At the r2SCAN level, interphase-boundary diffusion of W along coincidence-matched Cu(111)/β-Si3N4(0001) (matched at 9:1 surface cells, rotated by 0°, Si3N4 strained by -0.3% and -0.3%) (remark: this method missed its lab check; an idealized interface; may depend on the cell's width) shows a W interstitial(cy) migration barrier along [-101] of 1.82 eV and a W interstitial(cy) migration barrier along [1-21] of 1.82 eV.